DFT results

1. interstitial fluorine impurity at the (110) twin plane of NiSi (MnP prototype), number of solute atoms per unit GB area = 1.47 nm⁻²: r2SCAN meta-GGA (remark: not checked against measurements) ΔE_seg, most stable site, referenced to the like site in bulk NiSi (negative for binding) -0.85 eV